Simulation summary

(110)-oriented B₆O₁₂SeZn₄ surface in I4̄3m, No. 217 by band alignment in G0W0 (on r2SCAN's bands) (remark: a learned potential puts a cut that couldn't be used 0.18 J/m² lower) => G₀W₀ ionisation potential (IP) 9.44 eV, G0W0 electron affinity 2.17 eV
(201)-oriented Au₂CdS₂Se₂Si surface in C2, No. 5 by band alignment in G0W0 (on r2SCAN's bands) (remark: from the mean of two faces 0.4 eV apart) => G₀W₀ ionisation potential (IP) 7.14 eV, depth of the G0W0 conduction band minimum below the vacuum level at the most stable surface 4.21 eV
Bi4GeTe7 in P-3m1, (0001) surface by band alignment in G0W0 (on r2SCAN's bands) => G₀W₀ ionisation potential (IP) 5.61 eV, depth of the G0W0 conduction band minimum below the vacuum level at the most stable surface 4.61 eV
(010)-oriented In₂Li₂S₆Si surface in Cc, No. 9 by band alignment in G0W0 (on r2SCAN's bands) => G₀W₀ ionisation potential (IP) 8.01 eV, G0W0 electron affinity 4.15 eV
Ba3CaZr4O12 in I4mm, (310) surface by band alignment in G0W0 (on r2SCAN's bands) => G₀W₀ ionisation potential (IP) 6.41 eV, G0W0 electron affinity 1.15 eV
(100)-oriented perovskite lanthanum scandium oxide surface by band alignment in G0W0 (on r2SCAN's bands) => G₀W₀ ionisation potential (IP) 7.33 eV, G0W0 electron affinity 0.33 eV, G₀W₀ band-edge margin for HER at pH 7 3.69 eV, G0W0 driving force for oxygen evolution at pH 7 2.07 eV, limiting driving force for water splitting at pH 7 on the most stable surface (G0W0) 2.07 eV
(100)-oriented ordered Mg₀.₇₅Cd₀.₂₅Te surface in P4̄m2, No. 115 by band alignment in G0W0 (on r2SCAN's bands) => G₀W₀ ionisation potential (IP) 6.96 eV, depth of the G0W0 conduction band minimum below the vacuum level at the most stable surface 3.57 eV
Ca3Al3N5 in P-1, (10-1) surface by G₀W₀@r2SCAN, with the vacuum from r2SCAN => G₀W₀ ionisation potential (IP) 4.37 eV, G0W0 electron affinity 0.07 eV
TlScF6 in R-3, (01-15) surface by band alignment in G0W0 (on r2SCAN's bands) (remark: about 0.5 eV more on a face of like energy) => G₀W₀ ionisation potential (IP) 12.24 eV, depth of the G0W0 conduction band minimum below the vacuum level at the most stable surface 4.65 eV
(010)-oriented O₈Sb₃Ta surface in Pc, No. 7 by band alignment in G0W0 (on r2SCAN's bands) (remark: about 0.9 eV less on a face of like energy; a learned potential puts a cut that couldn't be used 0.23 J/m² lower) => G₀W₀ ionisation potential (IP) 8.15 eV, G0W0 electron affinity 4.08 eV, G0W0 driving force for oxygen evolution at pH 7 2.90 eV
(011̄2)-oriented lithium hexafluoroniobate surface in R3̄, No. 148 by band alignment in G0W0 (on r2SCAN's bands) => G₀W₀ ionisation potential (IP) 13.09 eV, depth of the G0W0 conduction band minimum below the vacuum level at the most stable surface 3.26 eV
(110)-oriented CdHgMg₂Se₄ surface in I4̄2m, No. 121, atoms: as cut by band alignment in G0W0 (on r2SCAN's bands) (remark: from the mean of two faces 0.9 eV apart) => G₀W₀ ionisation potential (IP) 6.31 eV, G0W0 electron affinity 3.93 eV